Q: What does r²SCAN give for an In atom (with a share of the trapped electrons; neighbours O at 2.10, 2.24 and 2.30 Å; nearest metal In at 2.99 Å; 3.11 Å from the defect) at interstitial H (charge -1; as a hydroxyl; nearest metals Zn at 2.4 Å, Ga at 2.4 Å, Zn at 2.7 Å, In at 3.1 Å and In at 3.3 Å) in InGaZnO4 in the amorphous state (remark: not checked against measurements; a learned potential made the glass; metals trap two of the electrons, and in HSE06 such forms are almost never as stable as charge +1; includes a lasting rearrangement of the glass; without the cell's charged background, about 0.2 eV higher per unit of positive charge; with the core hole its sign may differ)?
A: The initial-state In 1s core-level binding energy shift relative to the In average in the defect-free film is 0.93 eV and the ΔE_B(In 1s, initial state) with respect to the same site in the defect-free cell is 0.66 eV.